Calculated properties

r²SCAN predicts that V_O + F near the interface of a-HfO2 on a-InGaZn4O7 (1.8 angstroms inside the HfO2 (amorphous) from interface 1) (remark: one site in one model; shallow levels aren't counted) has a stable charge state across the a-InGaZn4O7 band gap of 1 e.